At the r²SCAN level, triclinic GeSe2S (P-1) shows a formation energy of -0.2 eV/atom. According to r²SCAN, tetragonal TiFe2Ga4 (I4/mmm) has a formation energy of -0.1 eV/atom. According to r²SCAN, monoclinic Fe2PdAl3 (C2/m) has a formation energy of -0.4 eV/atom. According to r²SCAN, cubic Cr3AlC (Pm-3m) has a formation energy of 0.0 eV/atom. At the HSE06 level, NiMo2O6 (Pbcn) shows a formation energy of -1.8 eV/atom. According to r²SCAN+rVV10, Ru3Te5 (Cmc21) has a formation energy of -0.3 eV/atom. At the r²SCAN level, orthorhombic Ti3Mn5Al (Ama2) shows a formation energy of -0.2 eV/atom. At the r²SCAN level, orthorhombic AuGaSiO5 (Pnma) shows a formation energy of -1.7 eV/atom.